DFT results

* α-cristobalite SiO2(101) with 4.9 single silanols per nm², band of the rock of CH3 bonded to N (the 3rd highest in wavenumber of 3 such; 4 modes per cell) at the reacting site after the step O-H* + HfCp(NMe2)3 → O-Hf(C5H5)(NMe2)2* + HNMe2, 1.6 nm² cell: rev-vdW-DF2 (remark: such values missed their lab check in r2SCAN+rVV10; the product may have lower forms) intensity-weighted average harmonic wavenumber 1050 cm^-1
* HfO$_{2}$ (space group #29), (H$_{i}$–Ta$_{Hf}$) defect complex, charge -3, C1 symmetry, local vibrational mode: the highest of 3: PBEsol at r2SCAN's lattice harmonic wavenumber ν̃ 1863 cm^-1
* Si(100)-(2×1), with one H on each dimer atom, band of the bend of CH bonded to two C (mixed with the C-C stretch of CH bonded to two C; the highest in wavenumber of 9 such; one mode per cell) at the reacting site after the step Si-H* + SiPh(OMe)3 → Si-SiPh(OMe)2* + MeOH, 1.2 nm² cell: r2SCAN+rVV10 (remark: the product may have lower forms) band position (harmonic approximation) 1511 cm^-1, harmonic band position after H → D exchange 1375 cm^-1
* hexagonal La2O3 (space group P-3m1), Al on La's site next to interstitial H, charge -1, Cs symmetry, local vibrational mode: the highest of 7: HSE06 at r2SCAN's lattice harmonic wavenumber for a supercell of 70 lattice sites with single-k-point sampling 1073 cm^-1
* β-Si$_{3}$N$_{4}$(0001) functionalized with NH$_{2}$ at 6.0/nm² and NH at 6.0/nm², band of the N-H stretch of weakly hydrogen-bonded NH bonded to Hf and Si (one mode per cell) at the reacting site before the step N-Hf(NH2)(NMe2)2* + NH3 → N-Hf(NH2)2(NMe2)* + HNMe2 (earlier: Hf(NMe2)4 binds at N-H and loses NMe2 as HNMe2, then NH3 replaces the grafted group's NMe2 with NH2, releasing HNMe2), 1.5 nm² surface cell: PBEsol (remark: such values missed their lab check in r2SCAN+rVV10) band position (harmonic approximation) 3430 cm^-1
* cubic Y$_{2}$O$_{3}$ (space group #206), (H$_{i}$–H$_{i}$) defect complex, charge 0, C1 symmetry, local vibrational mode: the 2nd highest of 6: PBEsol at r2SCAN's lattice (remark: the structure may be metastable in r2SCAN) harmonic wavenumber ν̃ 1179 cm^-1
* clean (110) surface of molybdenum, band of the antisymmetric deformation of CH3 bonded to N (the higher in wavenumber of 2 such; 2 modes per cell) at the reacting site before the step NMe2* → NMe* + CH3* (earlier: NMe2 is adsorbed alone), 1.1 nm² surface cell: rev-vdW-DF2 (remark: such values missed their lab check in r2SCAN+rVV10) intensity-weighted average harmonic wavenumber 1431 cm^-1
* a-InGaZnO$_{4}$ (6.9 OH/nm²), band of the bend of OH bonded to Ga and In (mixed with the bend of OH bonded to two Zn; the 4th highest in wavenumber of 4 such; 2 modes per cell) at the reacting site before the step O-SiH2(NEt2)* + H2O → O-SiH2(OH)* + HNEt2 (earlier: SiH2(NEt2)2 binds at O-H and loses NEt2 as HNEt2), 1.2 nm² surface cell: rev-vdW-DF2 (remark: such values missed their lab check in r2SCAN+rVV10; one small patch, and a learned potential made the glass) intensity-weighted average harmonic wavenumber 759 cm^-1
* AlN, (N$_{i}$–Zr$_{Al}$) defect complex, charge -2, Cs symmetry, local vibrational mode: the 2nd highest of 3, mostly of atoms other than the defect's N: RPBE at r2SCAN's lattice harmonic wavenumber for a supercell of 72 lattice sites with single-k-point sampling 999 cm^-1
* GaN(10-10) with 1 ML NH$_{2}$ atop surface Ga and 1 ML H atop surface N (one per site), band of the twist of NH2 bonded to Ga and Hf (mixed with the rock of NH2 bonded to Ga; one mode per cell) at the reacting site after the step N-H* + HfCl4 → N-HfCl3* + HCl, 1.0 nm² surface cell: rev-vdW-DF2 (remark: the product may have lower forms) band position (harmonic approximation) 904 cm^-1
* HfZrO$_{4}$ (space group #7), (C$_{O}$–C$_{O}$) defect complex, polar orthorhombic phase, Hf and Zr in alternate (001) planes, charge +4, at a 4-fold site of O, C1 symmetry, local vibrational mode: the highest of 4, shared by the defect's C and C: PBEsol at r2SCAN's lattice (remark: its lab check passed, but had no case like this; the structure may be metastable in r2SCAN) harmonic wavenumber ν̃ 1470 cm^-1
* 4H-SiC (space group #186), (B$_{Si}$–B$_{C}$) defect complex, 4H polytype, charge -1, Cs symmetry, local vibrational mode: the only one, mainly a stretch of C-B, in a phonon gap: PBEsol at r2SCAN's lattice (remark: its lab check passed, but had no case like this) harmonic wavenumber ν̃ 709 cm^-1
* bare W(110), band of the symmetric W-C stretch of C bonded to Mo, O and three W (mixed with the skeletal bend at C bonded to Mo, O and three W; the lower in wavenumber of 2 such; one mode per cell) at the reacting site after the step Mo(CO)6 → Mo(CO)5* + CO*, 1.1 nm² cell: rev-vdW-DF2 (remark: such values missed their lab check in r2SCAN+rVV10; the product may have lower forms) band position (harmonic approximation) 528 cm^-1
* GaAs, (Si$_{Ga}$–O$_{As}$) defect complex, charge 0, Cs symmetry, local vibrational mode: the 3rd highest of 4: HSE06 at r2SCAN's lattice harmonic wavenumber for a supercell of 64 lattice sites with single-k-point sampling 375 cm^-1
* monoclinic ZrO2 (space group P21/c), C on O's site next to Si on Zr's site, charge +3, at a 3-fold site of O, C1 symmetry, local vibrational mode: the 2nd highest of 3, mainly a stretch of O-C: PBEsol at r2SCAN's lattice (remark: its lab check passed, but had no case like this) harmonic wavenumber ν̃ 1096 cm^-1
* hydroxylated α-Al$_{2}$O$_{3}$(0001) slab bearing 15.3 bridging OH per square nanometer of surface, band of the bend of OH bonded to two Al (2 modes per cell) at the reacting site after the step O-H* + O-SiMe2(NMe2)* → (O)2SiMe2* + HNMe2 (earlier: SiMe2(NMe2)2 binds at O-H and loses NMe2 as HNMe2), 1.4 nm² surface cell: rev-vdW-DF2 (remark: such values missed their lab check in r2SCAN+rVV10; the product may have lower forms; less sure, as it couples to atoms that were held) intensity-weighted average harmonic wavenumber 782 cm^-1